DFT results

| Crystal | Space group | System | Method | Result |
|---|---|---|---|---|
| Ti₅V₃O₁₆ | P1 | - | hybrid DFT (HSE06) | magnetic moment per atom 0.1 μB per atom |
| Ag₅CuAl₄ | Pm | Ag-site Zn (site 4 of 5), 1 in 20 | DFT (r2SCAN) | substitution energy E_sub 0.1 eV |